At the rev-vdW-DF2 level, Rb2Pd3Se4 in Fmmm shows a lowest optical phonon frequency at Γ (imaginary shown as negative) of 54.99 1/cm. At the vdW-DF2 level, γ-magnesium orthogermanate shows a lowest optical phonon frequency at Γ (imaginary shown as negative) of 198.4 1/cm. At the HSE06 hybrid DFT level, γ-iron disilicide ((111) plane strained biaxially by -1%) shows a lowest optical phonon frequency at Γ (imaginary shown as negative) of 293.2 1/cm. At the GGA-PBEsol level, InAl2NAs2 in Cm (pressure: 4 GPa) shows a lowest optical phonon frequency at Γ (imaginary shown as negative) of 55.12 1/cm. At the PET-MAD-S 1.6 (machine-learned potential) level, Pd2AuZn3 in P4/mmm shows a lowest optical phonon frequency at Γ (imaginary shown as negative) of 57.36 1/cm. According to r2SCAN meta-GGA, Ti4VC4 in I4/m has a lowest optical phonon frequency at Γ (imaginary shown as negative) of 230.9 1/cm. According to r2SCAN meta-GGA, Zn3Pb2SiP6 in C2 has a lowest optical phonon frequency at Γ (imaginary shown as negative) of 58.18 1/cm. According to GGA-PBEsol, TiVRuC in P-3m1 has a lowest optical phonon frequency at Γ (imaginary shown as negative) of 39.10 1/cm, an e-ph resistivity at 300 K (I ∥ ab) of 32.49 μΩ·cm, a phonon contribution to the c-axis resistivity at 300 K of 90.65 μΩ·cm, a λ of 0.657 and an electron mean free path at 300 K of 2.645 nm.